a free-standing (111) film of 5 cation layers cut from monoclinic (P21/c) ZrO2, at -3% biaxial strain, bare | r2SCAN+rVV10 (remark: not checked against measurements) | in-plane normal stress of the equally strained bulk along the 7.11 Å lattice vector (positive in tension): -12.56 GPa | bulk in-plane stress normal to the 7.11 Å cell axis at the film's strain (negative if compressive): -7.62 GPa | unsigned in-plane shear stress of the strain-matched bulk in the direction of the 7.11 Å cell edge: 2.37 GPa | surface stress along the 7.11 Å cell edge (tensile positive): 4.64 N/m | tension-positive surface stress at right angles to the cell's 7.11 Å side: 0.86 N/m | absolute shear surface stress along the 7.11 Å lattice vector: 1.94 N/m